Computed values

Formula	Space group	Case	Theory	Remark	Result	experiment
Y2CuAl3	Cm	-	DFT-r2SCAN	-	closest atom–atom distance 2.528 Å	-
intermetallic MgAg$_{14}$Al	Amm2, #38	point defect V$_\text{Ag}^{×}$ (site 2 of 7), 32-site supercell, all Δμ = 0 relative to the elemental phases	DFT-PBEsol	-	formation energy E$_{f}$ 0.98 eV	-
intermetallic UIrGa$_{5}$	P4/mmm, #123	point defect V$_\text{Ir}^{×}$, 28-atom simulation cell	DFT (LDA)	doubtful: the cells may be in different spin or electronic states, so their differences needn't come from the stated change	D(E) averaged from about 0.4 eV below to about 0.4 eV above E$_{F}$ 0.830 states/eV per atom; total spin moment per cell 0.221 μ_B	-
Li$_{2}$BaGeO$_{4}$	I$\bar{4}$2m, #121	-	rigid-ion Morse (force field)	-	elastic modulus C$_{44}$ 23.98 GPa; Poisson's ratio (Hill) 0.315; polycrystalline longitudinal elastic wave velocity v$_{l}$ 5.090 km/s; polycrystalline transverse sound velocity 2.648 km/s; Debye temperature derived from elastic moduli 374.9 K	-
CaYPS	R3m, #160	-	DFT-PBEsol	-	hole effective mass (harmonic mean over directions) 0.407 m_0; Voigt–Reuss–Hill shear modulus 49.19 GPa; E$_{VRH}$ 119.9 GPa; elastic modulus C$_{11}$ 137.0 GPa; elastic modulus C$_{12}$ 36.01 GPa; elastic modulus C$_{13}$ 43.24 GPa	-
Cd$_{6}$SSe$_{2}$Te$_{3}$	Pmm2, #25	-	evGW@r²SCAN	-	calculated widest DOS gap near the Fermi level E$_{F}$ 1.183 eV; calculated energy separation between the highest filled and lowest empty states 1.183 eV	-
AgC$_{2}$N$_{3}$	Pnma, #62	point defect Bi$_\text{Ag}$, x_Bi = 25%	DFT-r2SCAN	doubtful	unit-cell edge length a 15.86 Å; cell parameter along the b axis 3.347 Å; unit-cell parameter c 7.223 Å	-
Ti3GaC	Cmmm	neutral Ti-on-Ga antisite, 30-atom cell	DFT-r2SCAN	-	D(E) averaged from about 0.4 eV below to about 0.4 eV above E$_{F}$ 0.659 states/eV per atom	-
InGa2Al5N8	C222	neutral H interstitial, 32-atom cell	WC	-	calculated widest DOS gap near the Fermi level E$_{F}$ 2.358 eV; calculated energy separation between the highest filled and lowest empty states 0.000 eV	-
intermetallic Au$_{6}$AgSn	P$\bar{6}$m2, #187	point defect H$_\text{i}^{×}$, 24-site supercell, all Δμ = 0 relative to the elemental phases	SOGGA11	doubtful: it includes the strain energy of another functional's geometry	formation energy E$_{f}$ 1.05 eV	-
stannite-type Cu$_{2}$ZnSnS$_{4}$	-	-	DFT-r2SCAN	-	unit-cell edge length a 5.404 Å; unit-cell parameter c 10.85 Å	a = 5.427, c = 10.848 Å (kesterite, powder, X-ray diffraction)
iridium aluminum oxide IrAl$_{2}$O$_{6}$	P4$_{2}$/mnm, #136	-	DFT-HSE06	-	D(E) averaged from about 0.4 eV below to about 0.4 eV above E$_{F}$ 0.208 states/eV per atom	-
indium iodide InI$_{2}$	Pnna, #52	(001) face, 5.5 Å thick film	DFT-PBEsol	-	IP 5.92 eV	-
calcium yttrium hafnium phosphide CaY$_{2}$HfP$_{4}$	P2/m, #10	point defect V$_\text{Ca}^{×}$, 32-atom simulation cell	HISS	-	D(E) averaged from about 0.4 eV below to about 0.4 eV above E$_{F}$ 0.219 states/eV per atom	-
MgYPd4Sn2	R-3m	(10-10) surface, 5.3 Å film	optPBE-vdW	-	D(E) averaged from about 0.2 eV below to about 0.2 eV above E$_{F}$ 0.483 states/eV per atom	-
intermetallic AuCu	Pm$\bar{3}$m, #221	point defect Pt$_\text{Au}$, 1 in every 16 substituted	DFT-r2SCAN	-	D(E) averaged from about 0.4 eV below to about 0.4 eV above E$_{F}$ 0.278 states/eV per atom	-
intermetallic Ta$_{3}$Ni$_{2}$	I4/mmm, #139	-	r²SCAN+SOC	-	D(E) averaged from about 0.4 eV below to about 0.4 eV above E$_{F}$ 0.740 states/eV per atom	-
intermetallic Ba$_{2}$Ag	P31m, #157	point defect V$_\text{Ba}^{×}$ (4-fold site), 27-atom simulation cell	DFT-PBEsol	-	D(E) averaged from about 0.4 eV below to about 0.4 eV above E$_{F}$ 1.107 states/eV per atom	-
titanium palladium germanide TiPdGe	P$\bar{6}$m2, #187	(11$\bar{2}$0) face, 6.4 Å thick film	rMS-RPBEl	-	D(E) averaged from about 0.2 eV below to about 0.2 eV above E$_{F}$ 0.741 states/eV per atom	-
yttrium aluminum oxide YAlO$_{3}$	R$\bar{3}$c, #167	point defect Ti$_\text{Y}$, 1 in every 8 substituted	TASK	-	total spin moment per cell 1 μ_B; highest spin magnetic moment among all atomic sites 0.981 μ_B	-
purple plague (AuAl$_{2}$)	Fm$\bar{3}$m, #225	point defect Na$_\text{Al}$, x_Na = 3.12%	DFT-r2SCAN	doubtful	D(E) averaged from about 0.4 eV below to about 0.4 eV above E$_{F}$ 0.332 states/eV per atom	-
BaPtAl2	R3m	-	DFT-PBEsol	-	V/N 24.8 Å³/atom	-
β-MoSi$_{2}$	-	substitutional vanadium impurity at the silicon site, 1 in every 18 substituted	DFT-PBEsol	-	total spin moment per cell 0.992 μ_B; highest spin magnetic moment among all atomic sites 0.769 μ_B	-
intermetallic Pd$_{4}$AuZn$_{5}$	P4/mmm, #123	(110) face, 6.1 Å thick film	DFT-r2SCAN	doubtful	D(E) averaged from about 0.2 eV below to about 0.2 eV above E$_{F}$ 0.277 states/eV per atom	-
CsRbNa$_{4}$AsP	C2, #5	-	rMS-RPBEl	doubtful: it includes the strain energy of another functional's geometry	ΔH$_{f}$ -0.30 eV/atom	-
Sr$_{2}$CdTeO$_{6}$	C2/m, #12	-	r²SCAN+D4	-	V/N 13.7 Å³/atom	-
Cr2C	Fddd	-	DFT-PBEsol	-	D(E) averaged from about 0.4 eV below to about 0.4 eV above E$_{F}$ 0.786 states/eV per atom	-
ilmenite-type ZnGeO$_{3}$	-	point defect Se$_\text{Ge}$, 1 in every 8 substituted	GW (G₀W₀@r²SCAN)	-	calculated widest DOS gap near the Fermi level E$_{F}$ 3.358 eV; calculated energy separation between the highest filled and lowest empty states 3.358 eV	-
barium nickel germanide BaNi$_{3}$Ge$_{2}$	P6$_{3}$/mmc, #194	point defect Ge$_\text{Ni}^{×}$ (12-fold site), 36-site supercell, all Δμ = 0 relative to the elemental phases	DFT-r2SCAN	-	formation energy E$_{f}$ 0.38 eV	-
intermetallic CsRbPtBi$_{2}$	Cmcm, #63	-	DFT-r2SCAN	-	electron band mass 0.25 m_0	-
EuMoO4Cl	C2/m	neutral O vacancy (site 3 of 3), 28-atom cell	DFT-HSE06	doubtful	calculated widest DOS gap near the Fermi level E$_{F}$ 2.092 eV	-
calcium tantalum nitride CaTaN$_{2}$	R$\bar{3}$m, #166	-	DFT-PBEsol	-	elastic modulus C$_{13}$ 113.6 GPa; elastic modulus C$_{33}$ 401.5 GPa; elastic modulus C$_{44}$ 155.8 GPa; Poisson's ratio (Hill) 0.206; polycrystalline longitudinal elastic wave velocity v$_{l}$ 6.947 km/s; polycrystalline transverse sound velocity 4.226 km/s	-